Crystal  Symmetry  Method  Computed energy gap including spin-orbit interaction [eV]
InAl2SnSe6  C2/c  r²SCAN+rVV10  0.00
Zr2Sb  C2/m  DFT (r2SCAN)  0.00
Cu2In2Sn  C2/c  DFT (r2SCAN)  0.00
Hf3Ta2Ge3  P63/mcm  DFT (r2SCAN)  0.00
La2Pd4InAs3  P-4m2  hybrid DFT (HSE06)  0.00
YAuAl2  Cmcm  DFT (r2SCAN)  0.00
Hf2InSb3  P-4m2  DFT (r2SCAN)  0.00
Mg3Au3Ga8  Immm  DFT (r2SCAN)  0.00